Calculated properties

Q: What does r2SCAN+rVV10 give for SbSBr in Pnma?
A: The energy offset between the first and second valence bands is 0.19 eV.

Task: estimate the r2SCAN meta-GGA result for GaRhZr in P63/mmc.
Answer: theoretical Eg 0.00 eV